crystal; symmetry; system; functional; remark; formation energy [eV]
Hf2Pt3Ni3; P63/mmc; neutral Ni vacancy, 48-atom cell, from the pure elements; r2SCAN+rVV10; -; 1.65
Hf2Zr4TiN7; Cm; neutral nitrogen-site vacancy (site 6 of 7), 42-atom cell, from the pure elements; PET-OMat-S (machine-learned potential); -; 3.55
D03 Mg3Y; Fm-3m; neutral magnesium-site vacancy (next to 8 Mg), 32-atom cell, Y-rich; GGA-PBEsol; doubtful; 1.64
Ca4Mg; Cc; neutral interstitial nitrogen atom, 30-atom cell, Ca-rich; PET-OMat-S (machine-learned potential); -; -1.94
CaAg2TeSe4; Imma; neutral silver-site vacancy (site 1 of 2), 32-atom cell, from the pure elements; r2SCAN+D3(BJ)-ATM; doubtful: it includes the strain energy of another functional's geometry; 0.67
TiNb4TaC6; P1; neutral niobium-site vacancy (site 4 of 4), 36-atom cell, from the pure elements; r2SCAN+SOC; doubtful: it includes the strain energy of another functional's geometry; 4.88
K3ScTa2O9; P-3m1; neutral O vacancy (next to 2 Ta), 30-atom cell, from the pure elements; r²SCAN; -; -0.38
GeSi3C3Sn; C2; neutral silicon-on-tin antisite defect, 32-atom cell, from the pure elements; GGA-PBEsol; -; -0.97
Sn3Ge5Se2Te6; Cm; neutral tin-site vacancy (site 3 of 3), 48-atom cell, from the pure elements; N12; doubtful: it includes the strain energy of another functional's geometry; 0.84
Ag2GaGeTe4; I-4; neutral Ga vacancy, 32-atom cell, from the pure elements; DFT-LDA; doubtful: it includes the strain energy of another functional's geometry; 0.81
HfTi2Zn3; P4/mmm; neutral Hf-on-Ti antisite, 24-atom cell, from the pure elements; PET-OMat-S (machine-learned potential); -; 0.06
Y3NiZn2Al3; P-62m; neutral Y vacancy, 27-atom cell, from the pure elements; r2SCAN+rVV10; -; 3.69
SrB2MnO6; R-3; neutral Sr vacancy, 40-atom cell, from the pure elements; r2SCAN+rVV10; doubtful: it includes the strain energy of another functional's geometry; 11.47
Nb4CoAs; P4/mcc; neutral As-on-Nb antisite, 24-atom cell, from the pure elements; r²SCAN; -; 0.41
ordered MoP0.75As1.25; Cm; neutral interstitial oxygen atom, 36-atom cell, from the pure elements; vdW-DF2; doubtful: it includes the strain energy of another functional's geometry; -0.67
ZrTiCSe; P-6m2; neutral zirconium self-interstitial, 32-atom cell, from the pure elements; OFR2; doubtful: it includes the strain energy of another functional's geometry; 7.91